Calculated properties

Task: estimate the r2SCAN on r2SCAN+rVV10 geometries result for the reaction Si-O + H2 → Si-H + H-O of one molecule with one Si-O bond in amorphous Si2N2O (at one 1.64 Å bond picked for a low transition state, with the attacked Si bonded to 1 O and 3 N, and the leaving O to 2 Si at an angle of 115° to the bond) (remark: the same calculation in r2SCAN+rVV10 missed its lab check on reaction energies; a learned potential made the glass; the attacked bond doesn't fully break).
Answer: energy of reaction from the separated gas molecule and glass, negative when energetically favored 1.20 eV

Task: estimate the ωB97X-D3(BJ) result for gaseous Ru(CO)3(NH3)⁻ (doublet, anion of: amminetricarbonylruthenium).
Answer: shortest center-to-ligand Ru-C distance 1.841 Å, longest Ru–C distance from the central atom to a ligand 1.873 Å, ruthenium–nitrogen distance 2.313 Å, narrowest C–Ru–C angle 94 deg, max. bond angle C-Ru-C 124 deg and smallest C–Ru–N bond angle 100 deg